Ba2TiSnO6 in Pmm2, -2% biaxial strain in the (001) plane by PBE => longest distance from Ba to its first shell of neighbours 3.003 Å, strain normal to the (001) plane 1.952 %
BaSrTi2O6 in Imm2, +1.2% biaxial strain in the (010) plane by PBE => longest distance from Ba to its first shell of neighbours 3.027 Å, strain normal to the (010) plane -0.785 %